Computed values

| crystal | space group | method | max. EO coefficient r$_{ij}$ [pm/V] | largest EO figure of merit n³r [pm/V] | maximum n³r/ε with ε along the applied field [pm/V] |
|---|---|---|---|---|---|
| chalcopyrite Ga2AsP | I-42d | r2SCAN | 1.96 | 65.1 | 5.28 |
| orthorhombic Mg$_2$SnGeN$_4$ | Pmn2$_1$, orthorhombic | r2SCAN | 1.67 | 20.0 | 2.02 |
| tetragonal BaAu$_2$F$_8$ (barium gold fluoride) | I$\bar{4}$, tetragonal | r2SCAN | 1.28 | 5.49 | 1.04 |
| monoclinic yttrium calcium oxyborate (Ca$_4$YO(BO$_3$)$_3$) | Cm, monoclinic | r2SCAN | 2.26 | 12.0 | 1.14 |